crystal	symmetry	functional	result
tetragonal Tl4CdI6	P4/mnc	r2SCAN+rVV10	electron mass (in the ab plane) 0.41 m_e; electron mass (along c) 0.28 m_e
monoclinic Cs2RbInO3	C2/m	HSE06 hybrid DFT	calculated band gap 3.57 eV